DFT results

Calculations on MgZn5S3Te3 in P3m1, no. 156 (+0.75% uniaxial strain along [11-20]) with LDA yield an effective mass of electrons of 0.11 mₑ.

Calculations on Mg2Cu3Si-type Mn2Co3Ge (-1% biaxial strain in the (11-20) plane) with HSE06 yield a V/N of 13.3 Å^3/atom.

With r²SCAN, we obtain for CoAg6Al in P4/mmm (+0.75% biaxial strain in the (001) plane) a theoretical E_gap of 0.00 eV.

Calculations on Ti2AlRuN4 in P-6m2, no. 187 with PBEsol yield an E_form of -0.84 eV per atom.

Calculations on K4CdZnSn2 in Cm, no. 8 with PBE0 (remark: doubtful: it includes the strain energy of another functional's geometry) yield an energy measured from that of the C2/m ordering with an unlike-pair fraction of 100% of -0.840 meV per atom.

With HSE06, we obtain for Pb2ZnSnS4 in R-3m, no. 166 (on the lattice of Pb2CdSnS4) a theoretical minimum direct energy gap of 0.705 eV.

Calculations on CoNi2Pt3Al6 in Pm, no. 6 with HSE06 yield a V/N of 13.0 Å^3/atom.

With MACE-MPA-0 (machine-learned potential), we obtain for Nb2Ni2Zn3 in C2/m, no. 12 a G_Hill of 57.13 GPa, a VRH Young's modulus of 150.8 GPa, a Voigt-Reuss-Hill Poisson ratio ν_VRH of 0.320, a polycrystalline longitudinal elastic wave velocity v_l of 5.112 km s⁻¹, a shear sound speed (polycrystalline) of 2.632 km s⁻¹ and an elastic Debye temperature θ_D of 361.0 K.

With BLYP, we obtain for RhCu5 in Cmmm, no. 65 a D(E) averaged from about 0.2 eV below to about 0.2 eV above E_F of 0.464 states/eV per atom.

With HSE06, we obtain for CuTaF6 in P4_2/mcm, no. 132 a V/N of 13.6 Å^3/atom.

Calculations on TiSe2 in R-3m (+2.4% biaxial strain in the (0001) plane) with LDA (remark: doubtful: the average over energy may be far from the value at the Fermi level itself, and can even change the other way) yield a D(E) averaged from about 0.2 eV below to about 0.2 eV above E_F of 0.317 states/eV per atom.

Calculations on Ta2W2Ru in I4/mmm, no. 139 with HSE06 yield a D(E) averaged from about 0.2 eV below to about 0.2 eV above E_F of 0.445 states/eV per atom, a G_Hill of 128.1 GPa, a VRH Young's modulus of 334.5 GPa, a stiffness matrix element C11 of 465.7 GPa, a stiffness matrix element C12 of 221.2 GPa and a stiffness matrix element C13 of 180.1 GPa.

Calculations on SrLi2Pt in Cmcm, no. 63 with PBEsol yield a V/N of 22.0 Å^3/atom.

Calculations on ZrSSe in P6_3mc, no. 186 (on the lattice of SnSSe) with LDA+SOC yield a hole eff. mass (directional harmonic avg.) of 0.277 mₑ.

With MS0, we obtain for CrCd3 in Pm-3m, no. 221 (remark: not the ground state) a D(E) averaged from about 0.2 eV below to about 0.2 eV above E_F of 0.435 states/eV per atom, an average v_F of 8.840 10⁵ m/s, a spin polarisation of the electronic states near the Fermi level of -3.58 % and a largest local spin magnetic moment μ_spin of 3.888 Bohr magnetons.

Calculations on Sr2Co2CP2 in C2/m, no. 12 with MS-B86bl yield a D(E) averaged from about 0.2 eV below to about 0.2 eV above E_F of 0.664 states/eV per atom.